Calculated properties

## InGaZnO₄ in No. 10, mercury-on-gallium substitution (HgGa), Ga and Zn ordered in rows, charge 0, spin 1/2, about Cs symmetry, nucleus: O with 2 Zn at 1.94 Å, 1 Ga at 2.02 Å and 1 Hg at 2.20 Å, 2.72 Å from the atom with the most spin
PBEsol on HSE06 geometries results
isotropic part of the ¹⁷O hyperfine tensor: -12.3 MHz
anisotropic ¹⁷O hyperfine coupling constant b (A∥ = a + 2b): -18.7 MHz
CQ(¹⁷O): -2.31 MHz
N↑ − N↓ in the atom's Voronoi cell: 0.115 electrons

## amorphous Ga-Zn-O with Ga:Zn = 1:1, Ga atom (bonded to 4 O at 1.81 to 1.89 Å) (the higher in coupling of 2 such), sample 1, generated by quenching, no defect introduced
LAK on r²SCAN geometries results
remark: such values missed their lab check; a learned potential made the glass
⁷¹Ga C_Q: 18.9 MHz

## α-cristobalite SiO2(101) with 4.9 single silanols per nm², reaction O-HfCl3* + H2O + H2O → O-HfCl2(OH)* + HCl + H2O (co-reactant's ligand exchange; following O-H* + HfCl4 → O-HfCl3* + HCl; the grafted Hf is bonded to one O and one OH of the surface), 1.63 nm² cell
HSE06-D3(BJ)//r²SCAN+rVV10 results
remark: r2SCAN+rVV10 missed its lab check on barriers; a lower path may exist; the saddle may be that of another motion
activation barrier relative to the adsorbed state: 1.38 eV
apparent barrier referenced to separated reactants: -0.40 eV
reverse barrier height with respect to the products in their adsorbed state: 0.13 eV
max(Ej − Ei) over all states i and later states j of the reaction path, including the desorbed state: 2.07 eV

## amorphous Ta₂O₅ surface with an OH density of 4.7 nm⁻², H2 adsorbed on a full inhibitor layer of aniline (bound by aniline + OH* → C6H6N* + H2O; 3.9 per nm²), cell footprint 1.27 nm²
HSE06-D3(BJ)//r²SCAN+rVV10 results
remark: r2SCAN+rVV10 missed its lab check on layers' densities and losses; one patch of a glass that a learned potential made; the slab has a lower form
ΔE_ads for the molecularly adsorbed state (negative = stable): -0.08 eV

## a free-standing (110) film of 8 cation layers cut from polar orthorhombic (Pca21) HfO2, polar axis c, in-plane lattice relaxed, with areas as cut, bare
PBEsol on r²SCAN+rVV10 geometries results
remark: not checked against measurements
surface energy per unit area (mean of both faces): 1.66 J/m²
E_rel (reference: bulk monoclinic P21/c): 533.7 meV per cation
bulk energy of the parent phase with respect to monoclinic P21/c bulk: 60.0 meV per cation
size of the vacuum-level shift from one face to the other: 0.00 eV

## the reaction Ta(CH3O)N* → TaN* + CH3O* on N-terminated ε-TaN(10-11)
r²SCAN+rVV10//rev-vdW-DF2 results
remark: the same calculation in rev-vdW-DF2 missed its lab check
forward activation barrier from the adsorbed reactant: 1.38 eV

## CCH₂CHC/Ru(0001)
r²SCAN+rVV10//rev-vdW-DF2 results
remark: the same calculation in rev-vdW-DF2 missed its lab check
ΔEf [CH₄(g)/H₂(g) reference]: 3.55 eV

## hydrogen-passivated (2×1) reconstruction of the silicon (001) surface, outside the reaction site, reaction Si2H6(g) → SiH3* + SiH3* (dissociative adsorption; SiH3 goes to the Si atom and SiH3 to the Ga atom) at the two atoms of one dimer (bare Si and bare Ga), cell cross-section 2.36 nm² parallel to the surface
HSE06-D3(BJ)//r²SCAN+rVV10 with a CCSD(T) cluster correction results
remark: not checked against measurements
adsorption energy of the reactant before it reacts (negative values mean binding): -0.49 eV

## H_i in a-In-Ga-Zn-O (In:Ga:Zn = 1:3:2), +1 charge, hydroxyl H on an O linked to Zn at 1.94, 1.98, 2.16 Å, next O at 1.61 Å from H
r2SCAN results
remark: a learned potential made the glass; this method's wavenumbers just missed their lab check
ω(O-H), harmonic stretch: 3030 cm-1
r(O–H): 0.998 angstrom
Bader charge of the hydrogen atom: 0.61 e

## B19 WIr in No. 51, single-crystalline, (100) top surface, I ∥ [010], specularity parameter p = 0 at all surfaces
r²SCAN + a Boltzmann size-effect model results
remark: not checked against measurements; its bulk resistivity comes from a calculation that missed its lab check
ρ_film (5 nm, 295 K): 16.6 uOhm cm
ρ_film (10 nm, 295 K): 14.3 uOhm cm
ρ_film (20 nm, 295 K): 12.9 uOhm cm

## alpha-Al2O3 in R-3c, interstitial H, charge -1, S6 symmetry, atom: the defect's H, with 2 Al as neighbours
r2SCAN results
maximum eigenvalue of the atom's 3×3 on-site Hessian block (all other atoms frozen): 17.5 eV/Å²
second-largest eigenvalue of the single-atom Hessian (all other atoms frozen): 6.88 eV/Å²
self-force constant along the softest principal axis with the rest of the lattice frozen: 6.83 eV/Å²
harmonic zero-point energy difference (H minus D): 88 meV

## Ag_Sn in free-standing monolayer SnO
dielectric-dependent range-separated hybrid r²SCAN results
remark: such values missed their lab check
E(0/-1) - E_VBM: 1.80 eV
E_CBM - E(0/-1): 3.82 eV
ε(0/-1) vs. vacuum: -5.25 eV

## Ge-doped Al(111) (one substitutional Ge in the topmost layer)
r²SCAN+rVV10 on rescaled rev-vdW-DF2 geometries results
remark: the same calculation in rev-vdW-DF2 missed its lab check on pure metals
substitutional energy of Ge at the Al site (μ_Ge and μ_Al from the pure solids): 0.21 eV
segregation energy relative to the equivalent site 4.7 Å below the surface (negative if this site is favored): -0.34 eV

## ZrAl in Cmcm, stoichiometric crystal
RPBE + transition-state theory with r²SCAN vibrations results
remark: the same calculation in r2SCAN missed its lab check on diffusion in compounds; a lower path may exist
activation energy for net-transport (non-tracer) diffusion of whole formula units along the a axis at 300 °C: 4.20 eV
log10[Df.u. (cm² s⁻¹)] for net mass transport, not tracer diffusion, at 100 °C, ∥ a: -57.1
log10[Df.u. (cm² s⁻¹)] for net mass transport, not tracer diffusion, at 300 °C, ∥ a: -37.4
log10[Df.u. (cm² s⁻¹)] for net mass transport, not tracer diffusion, at 400 °C, ∥ a: -31.9

## adlayer of acac on Sc/Si-terminated ScSi(010) (axes c < a < b), 1.16 nm² cell, acac: acetylacetonate
rev-vdW-DF2 results
remark: the program warned about an electronic state; may be far too high, as forms that rebuild the surface were set aside
φ (coverage 4.3 nm⁻²): 3.53 eV
average Bader charge per adsorbate at a coverage of 4.3 nm⁻²: -0.77 e

## the reaction CH3NCNCH2* → CH3NCN* + CH2* on Si-terminated CoSi2(111)
harmonic transition-state theory on r²SCAN+rVV10//rev-vdW-DF2 results
remark: the same calculation in rev-vdW-DF2 missed its lab check on barriers
log₁₀ of the forward rate constant kf (s⁻¹) at 200 °C: 3.6
log₁₀ of the forward rate constant kf (s⁻¹) at 300 °C: 5.3
log₁₀ of the forward rate constant kf (s⁻¹) at 400 °C: 6.4
log10 of the backward rate constant in site⁻¹ s⁻¹ at 300 °C and unit coverages: 1.4

## outward diffusion of N at the Ir(111) surface, 1.7 N atoms/nm², from its most stable site up to 2.15 Å deep to that on the surface
r²SCAN+rVV10 on rescaled rev-vdW-DF2 geometries results
Ea (overall, without ZPE): 0.13 eV

## amorphous In-Ga-Zn oxide (In:Ga:Zn = 1:2:1), O atom (bonded to 1 In and 2 Ga at 1.80 to 2.11 Å), defect-free, quenched sample 3
LAK on r²SCAN geometries results
remark: such values missed their lab check; a learned potential made the glass
electric quadrupole coupling constant C_Q of the O-17 nucleus: 4.38 MHz

## polar orthorhombic (Pca21) ZrO2 with Ge on 6.25% of the cation sites, (001) film at -3% biaxial strain, one quasi-random Zr30Ge2O64 cell
LDA results
remark: not checked against measurements
a-axis length: 5.071 angstrom
unit-cell edge b: 4.848 angstrom
unit-cell parameter c: 5.127 angstrom

## rutile TiO₂ with 1 Sc_Ti and 1 Li_i per 8-f.u. cell, most favorable arrangement found, cell and ions relaxed, space group P1̄, axes referred to ideal rutile, a ≤ b
LDA results
remark: not checked against measurements; functionals disagree on whether it's polar; undoped rutile TiO2 comes out much too soft; includes local shifts around the defects
ionic polarisation using formal charges: 0.0 μC/cm²

## NH₃ adsorbed on monolayer WSe₂ (freestanding), adsorbed as the whole molecule, 0.66 per square nanometre
r²SCAN+rVV10 results
deformation energy of the substrate: 0.00 eV
adsorbate contribution to the deformation energy: 0.00 eV
interaction energy of the deformed adsorbate and surface: -0.16 eV
adsorption energy contribution from nonlocal vdW correlation: -0.10 eV
ΔZPVE upon adsorption: 0.02 eV
largest harmonic wavenumber of the adsorbed species: 3586 cm-1

## gas-phase reaction iPr-dad → CH3CH(CH3)NCHCHNH + CH3CHCH2, iPr-dad: 1,4-diisopropyl-1,4-diazabutadiene
optB88-vdW//PBE0-D3(BJ) results
remark: not checked against measurements
ΔrH(298 K): 91.1 kJ/mol

## Co in No. 194, freestanding nanowire (growth direction [21̄1̄0], diameter 0.61 nm), 7-atom repeat unit, axial transport at 300 K, atomic-sphere projection
PBEsol results
remark: a lower magnetic state may have been missed
G_undercoordinated/G_total (ballistic): 88.0 %

## gas-phase reaction MoCl5 + SiF(OH)(OSiH3)2 → Mo(OSiF(OSiH3)2)Cl4 + HCl, second reactant: a molecular model of a silanol beside a fluoride; surface modeled: silica
PW6B95-D3(BJ)//ωB97X-D3(BJ) results
remark: not checked against measurements
ΔrH(298 K): -40.7 kJ/mol

## B–O bond cleavage in adsorbed BO, leaving B* and O*, on NiAl(110) with mixed Al/Ni termination
harmonic transition-state theory on r²SCAN+rVV10//rev-vdW-DF2 results
remark: the same calculation in rev-vdW-DF2 missed its lab check on barriers; the barrier may be too low, as DFT didn't follow the whole path
log₁₀ of the forward rate constant kf (s⁻¹) at 200 °C: -2.5
log₁₀ of the forward rate constant kf (s⁻¹) at 300 °C: 0.1
log₁₀ of the forward rate constant kf (s⁻¹) at 400 °C: 1.9
log10 of the backward rate constant in site⁻¹ s⁻¹ at 300 °C and unit coverages: 6.1

## F⁺ fragment ion production via e⁻ + C₂F₃Cl → CF₂CCl + F⁺ + 2e⁻ in the gas phase, parent molecule: chlorotrifluoroethylene
ωB97M-V//ωB97X-D3(BJ) results
thermochemical threshold at 0 K: 22.54 eV

## tetragonal (P42/nmc) Hf0.5Zr0.5O2 with Sb on 6.25% of the cation sites and compensating vacancies on 1.56% of the O sites, stress-free, one quasi-random Hf15Zr15Sb2O63 cell
r2SCAN results
remark: the same calculation in r2SCAN+rVV10 missed its lab check; the tetragonal cell is distorted, and is tetragonal only on average
ΔE vs. Pca2_1: 19.7 meV per formula unit

## gas-phase reaction SiH3OCH(CH3)2 → SiHOCH(CH3)2 + H2
transition-state theory on ωB97M-V//PBE0-D3(BJ) with Lindemann falloff results
remark: this method missed its lab check on main-group rates
base-10 logarithm of the reaction rate constant in s⁻¹ at 300 °C in N₂ at 100 Pa: -11.0

## non-crystalline Ga₂O₃, O atom (bonded to 3 Ga at 1.82 to 1.93 Å), sample 2, generated by quenching, no defect introduced
r2SCAN results
remark: such values missed their lab check; a learned potential made the glass
electric quadrupole coupling constant C_Q of the O-17 nucleus: 6.43 MHz
quadrupolar asymmetry parameter ηQ: 0.17

## bond scission of adsorbed AlH(CH₃) that gives AlH* and CH₃* on the Al-terminated (110) surface of Al₃Ti
harmonic transition-state theory on r²SCAN+rVV10//rev-vdW-DF2 results
remark: the same calculation in rev-vdW-DF2 missed its lab check on barriers; the saddle is mainly another motion than the bond's breaking
log₁₀ of the forward rate constant kf (s⁻¹) at 200 °C: 6.6
log₁₀ of the forward rate constant kf (s⁻¹) at 300 °C: 7.6
log₁₀ of the forward rate constant kf (s⁻¹) at 400 °C: 8.4
log10 of the backward rate constant in site⁻¹ s⁻¹ at 300 °C and unit coverages: 12.2

## wurtzite GaN, complex of hydrogen at an interstitial site and an aluminum-on-gallium substitution (Hᵢ–Al_Ga), minimum-energy configuration at every charge state
r2SCAN results
remark: not checked against measurements
E(+1/-1) - E_VBM: 2.16 eV
pressure coefficient of ε(+1/-1) − EV: -11 meV/GPa
pressure derivative of the (+1/-1) level depth below the conduction-band minimum: 47 meV/GPa

## Sr-substituted polar orthorhombic HfO₂ with Sr on 3.12% of cation sites and 1.56% of the O sites vacant to compensate it, on a (001) polar-phase template at +1% epitaxial strain, in its own energetically favored orientation, one Hf₃₁SrO₆₃ quasirandom configuration
r2SCAN results
remark: not checked against measurements
shortest pseudocubic lattice parameter: 5.017 angstrom
intermediate pseudo-cubic cell parameter: 5.086 angstrom
pseudocubic long-axis length: 5.312 angstrom